Task: estimate the r²SCAN with HSE06 band edges result for a Pd_{Ti} center in tetragonal O₃PbTi (space group P4mm) (each chemical potential set to the energy per atom of the pure element) (remark: not checked against measurements).
Answer: formation energy with Fermi level in mid gap 9.02 eV and most stable charge with Fermi level in mid gap -2 e

Q: What does LDA on r²SCAN+rVV10 geometries give for a free-standing (-111) film of 6 cation layers cut from monoclinic (P21/c) ZrO2 (bare, doped with 1 Y for Zr and 1 interstitial H per 44 Å² cell, dopants in the second cation layer) (remark: not checked against measurements)?
A: The solution energy (taking up bixbyite Y2O3 and H2O and giving off monoclinic ZrO2) is -0.244 eV per Y and the change on doping in the vacuum-level step (face near the dopants minus far face) is 0.08 eV.

Q: What does RPBE on r²SCAN geometries give for Zn on Al's site in OsAl (space group Pm-3m) (rich limits set by the pure elements or spontaneous vacancies, ignoring other compounds) (remark: not checked against measurements)?
A: The solution energy (Os-rich, Zn from bulk Zn) is 1.00 eV and the solution energy (Al-rich, Zn from bulk Zn) is 1.73 eV.

Q: What does r²SCAN+rVV10 give for Hf₀.₅Zr₀.₅O₂:Sr (Pca2₁, 3.12% cation-site substitution, 1.56% of O sites vacant for charge balance) ((001) film, -3% biaxial strain, Zr₁₆Hf₁₅SrO₆₃ SQS cell, homogeneous polarization switching via Pbcm with O crossing the cation planes) (remark: not checked against measurements)?
A: The switching barrier is 111.4 meV per formula unit, the energy of the reversed state relative to the start, with the dopants left in place is 0.7 meV per formula unit and the spontaneous polarization (half the charge switched along c) is 62.9 μC/cm².

Q: What does rev-vdW-DF2//r²SCAN+rVV10 give for the etch step (*N)SiF3 + HCl(g) → *NH + SiClF3(g) (HCl breaking the last Si-N back bond; once the site has reacted with 2 HF) on amorphous Si3N4 with 4.3 NH2 and 4.3 NH per nm² (at the Si that starts bonded to F at 1.57, F at 1.58, F at 1.59 and N at 1.68 Å, whose 1.68 Å bond breaks, 1.16 nm² cell) (remark: not checked against measurements; its edge-sharing tetrahedra may be unusually reactive; one patch of a glass that a learned potential made; one site of one small amorphous model; the reference surface relaxed to a lower form; the surface is metastable, as it has a lower form)?
A: The reaction energy (from the separated reactants to the separated products) is 0.07 eV and the reaction energy (from the separated reactants to the adsorbed products, before desorption) is -0.09 eV.

Task: estimate the r2SCAN result for 4H-SiC (P63mc) with Ti on 1.56% of the Si sites (7.6×10²⁰ cm⁻³) (periodic array of neutral dopants, site beside 4 C (quasi-cubic), at the undoped r2SCAN lattice, site symmetry 3m, no spin-orbit coupling) (remark: the same calculation in HSE06 missed its lab check; another form is close in energy, and other methods may prefer it).
Answer: theoretical change in the band gap on doping (between the host-like band edges) -0.004 eV

Task: estimate the HSE06 on r²SCAN geometries result for an H atom (neighbours Ga at 1.58 Å (which has 3 O), In at 2.17 Å (5 O); nearest O at 2.44 and 2.59 Å) at an O vacancy with one H 3.0 Å away (charge -1; as H on metal; the missing O was bonded to 3 Ga; the metals nearest to the vacant site are Ga at 1.4 Å, Ga at 1.7 Å, Ga at 2.2 Å, Ga at 3.5 Å and Ga at 3.5 Å) in amorphous oxide of In and Ga in the atomic ratio 1:5 (remark: such values missed their lab check, which had only other elements; a learned potential made the glass; metals trap two of the electrons, and in HSE06 such forms are almost never as stable as charge +1; includes a lasting rearrangement of the glass).
Answer: quadrupole coupling C_Q of ²H 0.082 MHz and field-gradient asymmetry η 0.13

Task: estimate the PBEsol on HSE06 geometries result for Cl on O's site next to Zr on Al's site in α-Al2O3 (space group R-3c) (charge 0, spin 1, about C1 symmetry, nucleus: Zr with 5 O at 2.11 to 2.31 Å and 1 Cl at 2.35 Å, part of the defect and with the most spin) (remark: not checked against measurements; the ground state is unsure).
Answer: quadrupole coupling eQVzz/h of ⁹¹Zr 52.6 MHz

Task: estimate the r²SCAN with half a core hole result for an O atom (neighbours Ga at 1.82 Å (which has 4 O), Zn at 1.93 Å (4 O), Zn at 1.96 Å (3 O); 2.5 Å from the defect) at an O vacancy (charge 0; the missing O was bonded to 1 Ga and 3 Zn; nearest metals Zn at 1.5 Å, Zn at 1.6 Å, Zn at 1.6 Å, Ga at 2.6 Å and Zn at 3.2 Å) in amorphous oxide of Ga and Zn in the atomic ratio 1:5 (remark: such values missed their lab check; a learned potential made the glass).
Answer: shift of the onset of the O K-edge absorption (relative to the same atom without the defect) -0.71 eV and shift of the centroid of the O K-edge absorption (relative to the same atom without the defect) -0.05 eV

Q: What does B3LYP-D4/C-PCM give for the first intermediate in the aqueous cleavage of the Si-C bond of SiF3-CH2F (a cluster model of a low-k film, as made or after a plasma) by acid hydrolysis with H3O⁺ (3 further explicit waters, etchant at 1 mol/L, associative path; at this point: adduct)?
A: The Si-C distance (bond to the leaving group) is 1.884 Å, the Si-O distance (new bond) is 1.903 Å and the angle between the new bond and the bond to the leaving group is 94 degrees.

Task: estimate the r²SCAN+rVV10//rev-vdW-DF2 result for SiHCl₂* on N(CH₃)₂-precovered Si-terminated t-WSi₂(112) (4.0 N(CH₃)₂ per nm²) (slab area 1.24 × 10⁻¹⁴ cm² per cell) (remark: the same calculation in rev-vdW-DF2 missed its lab check on clean surfaces).
Answer: formation energy (against HCl(g), SiH4(g) and H2(g)) -2.19 eV

Task: estimate the r²SCAN ΔSCF on r²SCAN+rVV10 geometries result for a Cl atom (bonded to 3 W of the surface) of reacted MoO2Cl2 (split into ClMoO2 (on W) and Cl (on W)) on half-monolayer (2×1) phase of O in triply coordinated sites on W(110) (surface coverage 0.88 nm⁻²) (remark: not checked against measurements; other products may be lower).
Answer: core-level Cl 2p3/2 binding-energy shift (relative to Cl bonded to Mo in gaseous MoO2Cl2, after adding the adsorbate-free surface's work function) -2.30 eV, initial-state part of the Cl 2p3/2 shift (relative to Cl bonded to Mo in gaseous MoO2Cl2, after adding the adsorbate-free surface's work function) 0.48 eV and final-state (screening) part of the Cl 2p3/2 shift (relative to Cl bonded to Mo in gaseous MoO2Cl2, after adding the adsorbate-free surface's work function) -2.78 eV